At the rVV10 level, vanadium incorporated on the niobium sublattice (next to 4 S and 2 Se) in NbSSe3W in Pmm2 (on 1 of 4 sublattice sites) shows a density of states within about 0.4 eV of the Fermi energy of 0.449 states/eV per atom.
According to GGA-PBEsol, the (11-20) surface of 2H-CuInO2 in P63/mmc (5.0 Å film) has a surface formation energy of 0.98 J/m^2.
At the GGA-PBE level, the (11-20) L1₁-ordered CuPt surface (film thickness 9.5 Å) shows a theoretical energy band gap of 0.00 eV.
At the revPBE+D3 level, the (010) GeN4Si2 surface in P21/m (film thickness 7.4 Å) shows a CBM depth below vacuum of 4.61 eV.
According to rev-vdW-DF2, a freestanding sheet of HfSe4W in Cm (2-layer stack) has a density of states within about 0.2 eV of the Fermi energy of 0.540 states/eV per atom.
According to r²SCAN+rVV10, a sheet of WMoO6 in Pmn21 (1 layer) (remark: doubtful) has an ionisation energy of 8.51 eV.
According to r²SCAN+D3(BJ), Cd substituting for B (site 1 of 4) in GaB2As3 in P3m1 (1 in 16) has a theoretical HOMO-LUMO gap of 0.000 eV.
At the GGA-PBEsol level, the (001) B20 chromium monosilicide surface (film thickness 6.8 Å) (remark: doubtful) shows a density of states within about 0.2 eV of the Fermi energy of 0.901 states/eV per atom.